DFT results

compound	symmetry	functional	formation energy [eV per atom]
monoclinic Ti$_{3}$Cu$_{4}$Ga$_{2}$	C2/m, #12	r²SCAN	-0.27
Mg2CdPuO6	R3	r2SCAN+U	-2.48